DFT results

ThMn12-type YCo₁₂ was studied in r2SCAN meta-GGA, where its dNN(Co–Co) equals 2.30 Å and its first-neighbor distance r(Y–Co) equals 2.97 Å.
Within r2SCAN meta-GGA, HfNiCuIn (P-3m1) is found to have a first-neighbor distance r(Ni–Cu) of 2.49 Å, a first-neighbor distance r(Ni–In) of 2.59 Å, a first-neighbor distance r(Cu–In) of 2.61 Å and a first-neighbor distance r(Hf–Ni) of 2.63 Å.
VMnFeAl (F-43m) was studied in r2SCAN meta-GGA, where its first-neighbor distance r(Mn–Al) equals 2.59 Å, its first-neighbor distance r(V–Fe) equals 2.59 Å and its first-neighbor distance r(V–Mn) equals 2.59 Å.
La₃Ti₂N₆ (I4/mmm) was studied in r2SCAN meta-GGA, where its first-neighbor distance r(Ti–N) equals 1.89 Å and its first-neighbor distance r(La–N) equals 2.49 Å.
Within r2SCAN meta-GGA, Zr₃TaNi₂ (Fmm2) is found to have a dNN(Ni–Ni) of 2.56 Å, a first-neighbor distance r(Ta–Ni) of 2.69 Å and a first-neighbor distance r(Zr–Ni) of 2.71 Å.
Within r2SCAN meta-GGA, V₄GaSnC₂ (P-6m2) is found to have a first-neighbor distance r(V–C) of 2.03 Å, a first-neighbor distance r(V–Ga) of 2.69 Å and a first-neighbor distance r(V–Sn) of 2.84 Å.
Al₆Am₄PoO₁₂ (I-43m) was studied in r2SCAN meta-GGA, where its first-neighbor distance r(Al–O) equals 1.75 Å, its first-neighbor distance r(Am–O) equals 2.47 Å and its first-neighbor distance r(Am–Po) equals 3.30 Å.
La₇SbSe₅ (Cmcm) was studied in r2SCAN+rVV10, where its first-neighbor distance r(La–Se) equals 2.95 Å and its first-neighbor distance r(La–Sb) equals 3.19 Å.
PtSe₂Cl₂ (C2/m) was studied in r2SCAN+rVV10, where its first-neighbor distance r(Pt–Cl) equals 2.33 Å and its dNN(Se–Se) equals 2.39 Å.
Within r2SCAN+rVV10, Cs3CdBr5 (I4/mcm) is found to have a first-neighbor distance r(Cd–Br) of 2.59 Å and a first-neighbor distance r(Cs–Br) of 3.50 Å.
Within r2SCAN meta-GGA, CaLa₂RhO₆ (P2₁/c) is found to have a first-neighbor distance r(Rh–O) of 1.99 Å, a first-neighbor distance r(Ca–O) of 2.27 Å and a first-neighbor distance r(La–O) of 2.40 Å.
Within r2SCAN meta-GGA, Y₂IrB₁₀ (Pbam) is found to have a dNN(B–B) of 1.65 Å, a first-neighbor distance r(Ir–B) of 2.21 Å and a first-neighbor distance r(Y–B) of 2.89 Å.
SrCu4As3 (P4/mmm) was studied in r2SCAN meta-GGA, where its first-neighbor distance r(Cu–As) equals 2.46 Å and its first-neighbor distance r(Sr–As) equals 3.25 Å.
Ca₃Ir₄Ge₄ (Immm) was studied in r2SCAN meta-GGA, where its first-neighbor distance r(Ir–Ge) equals 2.39 Å, its first-neighbor distance r(Ca–Ir) equals 3.16 Å and its first-neighbor distance r(Ca–Ge) equals 3.18 Å.
Within r2SCAN meta-GGA, BaPt₄Al₆ (P-6m2) is found to have a first-neighbor distance r(Pt–Al) of 2.55 Å and a first-neighbor distance r(Ba–Al) of 3.32 Å.
Rh₄Cu₃Sb (I4/mmm) was studied in r2SCAN meta-GGA, where its first-neighbor distance r(Rh–Cu) equals 2.55 Å and its first-neighbor distance r(Rh–Sb) equals 2.63 Å.